Calculated properties

At the HSE06 level, a Ga_Zr-Ga_Zr pair in monoclinic zirconia in P2_1/c, monoclinic (charge -1, spin 1/2, about C1 symmetry, nucleus: Zr with 7 O at 2.03 to 2.29 Å, 2.2 Å from the atom with the most spin) (remark: this charge is never the stable one; the isotropic part lacks core polarization) shows an axial ⁹¹Zr hyperfine coupling b (A∥ = a + 2b) of -1.29 MHz. According to HSE06, a F_O-N_O pair in HZO in Pc, monoclinic (polar orthorhombic phase, Hf and Zr in alternate (001) planes, charge -1, spin 1/2, on the O site with 1 Hf and 2 Zr at a mean 2.11 Å and the O site with 2 Hf and 2 Zr at a mean 2.19 Å, about C1 symmetry, nucleus: Zr with 6 O at 2.11 to 2.41 Å and 1 F at 2.17 Å, with the most spin) (remark: hardly checked against measurements for such a metal; the orbital term is left out, and may be large; the isotropic part lacks core polarization) has an axial ⁹¹Zr hyperfine coupling b (A∥ = a + 2b) of -13.0 MHz.